Computed values

| crystal | space group | system | method | remark | result |
|---|---|---|---|---|---|
| hafnium gold zinc carbide Hf4AuZnC2 | P-6m2 | neutral vacant Zn site, 32-atom cell | HSE06 | - | near-Fermi-level density of states (DOS, window half-width ≈ 0.4 eV) 0.467 states/eV per atom |
| Pt-In compound PtIn5 | I4/mcm | (110) face, 7.0 Å film | HSE06 | doubtful: it includes the strain energy of another functional's geometry | surface energy per unit area 0.56 J m-2 |
| TiSi3C4 | P3m1 | Ti-site vanadium (site 1 of 2), 12.5% V | PBEsol+DMFT | - | largest paramagnetic-state d-shell local moment at long times 0.190 μ_B; maximum short-time (τ = 0) d-shell moment 1.680 μ_B |
| In-Au-Sn-Bi compound In4Au3SnBi | P3m1 | In-site Ga (site 4 of 4), 1 in 16 | r2SCAN+SOC | - | near-Fermi-level density of states (DOS, window half-width ≈ 0.4 eV) 0.338 states/eV per atom |
| Sr2Ta2O7 | C2/m | (110) surface, 16.7 Å film | r2SCAN | - | valence band maximum below the vacuum level 6.31 eV |
| thallium copper selenide TlCu3Se2 | C2/m | (110) face, 11.1 Å film | optPBE-vdW | - | valence band maximum below the vacuum level 4.34 eV |
| calcium palladium nickel arsenide Ca2PdNi3As4 | P-4m2 | Pd-site In, 1 in 4 | HSE06 | - | near-Fermi-level density of states (DOS, window half-width ≈ 0.4 eV) 0.339 states/eV per atom |
| Mg-Pt compound Mg5Pt3 | P-1 | - | HSE06 | - | near-Fermi-level density of states (DOS, window half-width ≈ 0.4 eV) 0.296 states/eV per atom |
| HgZn2SSe2 | Pm | Zn-site Al (site 2 of 4), 1 in 8 | PBEsol+D3(BJ) | doubtful: it includes the strain energy of another functional's geometry | energy of substitution 0.43 eV |
| Rh-Co compound RhCo8 | I4/mmm | (100) face, 3.7 Å film | PBEsol+SOC | - | surface energy per unit area 2.80 J m-2 |
| cesium platinum selenide Cs2Pt3Se4 | Fmmm | Se-site Br, 1 in 16 | DD-RSH-CAM | - | calculated largest gap near EF 1.103 eV; calculated energy of the lowest unoccupied state relative to the highest occupied state 0.981 eV; total magnetization of the cell 1 μ_B; highest spin moment of any atom 0.257 μ_B |
| Ca-Zn compound Ca3Zn | Pnma | - | LDA | doubtful: it includes the strain energy of another functional's geometry | formation energy -0.02 eV atom⁻¹ |
| ordered In0.5Ga0.5S0.75Te0.25 | P3m1 | S-site I (site 1 of 3), 1 in 12 | HSE06+D3(BJ) | doubtful | calculated largest gap near EF 0.914 eV |
| CaNiF6 | R-3 | O substituting for F, 1 in 24 | WC | doubtful: it includes the strain energy of another functional's geometry | energy of substitution 2.93 eV |
| Co2Ni2Cu3 | R-3m | - | PBEsol | - | elastic tensor component C13 112.0 GPa; elastic tensor component C33 362.0 GPa; elastic tensor component C44 69.53 GPa; highest spin moment of any atom 1.617 μ_B; νH 0.315; polycrystalline longitudinal sound velocity 5.806 km s⁻¹ |
| ordered Ge0.5Sn0.5Se0.25S0.25Te0.5 | Pm | - | r2SCAN | doubtful: it includes the strain energy of another functional's geometry | energy of mixing ΔE_mix (reference states: GeSnSTe and GeSnSeTe, both in space group R3m) 0.413 meV per atom |
| ordered Cs0.25Rb0.75GdSe2 | R-3m | - | HISS | - | average volume per atom 31.8 Å^3/atom |
| Ta3Mo5 | R3m | neutral Ta vacancy (next to 4 Mo and 4 Ta), 32-atom cell | r2SCAN | - | average outward displacement of the defect's nearest neighbors -0.067 angstrom; maximum host-atom displacement 0.135 angstrom |
| lanthanum indium oxide La5In3O | Fmmm | In-site Ge (9-fold site), 1 in 12 | rev-vdW-DF2 | doubtful: it includes the strain energy of another functional's geometry | energy of substitution -0.67 eV |
| vanadium indium oxide VInO3 | R3c | - | MACE-MPA-0 (machine-learned potential) | - | average volume per atom 11.7 Å^3/atom |
| Pd-Au compound Pd4Au3 | Immm | (010) face, 7.9 Å film | HSE06 | - | near-Fermi-level density of states (DOS, window half-width ≈ 0.2 eV) 0.478 states/eV per atom |
| ordered CdAl0.25Ga0.75BiTe | R3m | - | SevenNet-0 (machine-learned potential) | - | elastic Debye temperature θD 132.2 K |
| Ba-Pt-In compound Ba2Pt2In | C2/c | (010) face, 12.4 Å film | r2SCAN | - | workfunction 2.64 eV |
| La3Pt2NiZnSn2(010) slab | Amm2 | 12.9 Å film | HSE06 | doubtful: the average over energy may be far from the value at the Fermi level itself, and can even change the other way | near-Fermi-level density of states (DOS, window half-width ≈ 0.2 eV) 0.515 states/eV per atom |